Co₄IrNi₄ in C2/m / DFT-r2SCAN / calculated band gap including spin-orbit coupling 0.00 eV
Co7Al12 in P-1 / DFT-r2SCAN / Bader volume averaged over Co sites 22.5 Å³ / Bader volume averaged over Al sites 7.2 Å³
HfGeS in I4/mmm / DFT-r2SCAN / reflectance at 450 nm 47 % / reflectance at 550 nm 40 % / reflectance at 633 nm 36 % / reflectance at 650 nm 38 %
ClCuF₂ in P-1 / r2SCAN+rVV10 / spin splitting between the valence band edges 0.01 eV / CBM offset between the two spin channels 0.89 eV
F₆MnTlV in C2 / r2SCAN+U / effective mass of electrons in the [101] direction 18 m_e
Al₂N₄Sr₃ in C2/c / r2SCAN with spin–orbit coupling / hole-band spin splitting 0.00 meV / linear spin-splitting coefficient for holes 0.00 eV Å / conduction-band spin splitting 0.00 meV / conduction band spin splitting parameter αc 0.00 eV Å
CS₅Y₆ in C2/m / DFT-r2SCAN / DOS at EF 0.34 per eV per atom
Ba₈GaN₂ in C2/m / r2SCAN+rVV10 / N 2p orbital occupancy per atom 4.7 / EF-referenced center of mass of the occupied N 2p partial DOS -2.02 eV
AgGd₃Rh₂ in P4/mmm / DFT-r2SCAN / N_5d(EF) of Gd in states/(eV·Gd atom) 0.60 / N_4f(EF) of Gd in states/(eV·Gd atom) 0.036 / N_4d(EF) of Rh in states/(eV·Rh atom) 0.44 / N_4d(EF) of Ag in states/(eV·Ag atom) 0.052
Au₂In₂Mg₅ in Cmce / DFT-r2SCAN / E_f -0.30 eV per atom
ErNiSi₂ in Cmcm / DFT-r2SCAN / volume-specific absorption cross-section σ_abs/V of a small sphere in H₂O (400–700 nm) 15 μm²/μm³ / volume-specific absorption cross-section σ_abs/V of a small sphere in H₂O (700–1350 nm) 7.7 μm²/μm³
Rh2AsTe in P4mm / r2SCAN+rVV10 / CIELAB lightness L* 76 / color coordinate a* -5 / CIELAB yellow-blue coordinate b* -3 / C* (CIELAB color) 6